DFT results

With RPBE, we obtain for v_Ga (q = 0) (site 2 of 6) in triclinic Ga6AlAs6Sb (P1) (vs. pure elements, 28 atoms/cell) (remark: doubtful: it includes the strain energy of another functional's geometry) a defect formation enthalpy ΔH_f of 2.5 eV.